Simulation summary

When BaSn₃Te₄ (Cmmm) is calculated with PBE0, the computed band gap is 1.1 eV.

We ran DFT-HSE06 on LaNiBi₂ (P4/nmm) and found that its computed band gap is 0.0 eV.

We ran optB86b-vdW on SrNi₂Si₂ (I4/mmm) and found that its computed band gap is 0.0 eV.

When BaPtSeO₆ (P312) is calculated with evGW@r2SCAN, the computed band gap is 4.8 eV.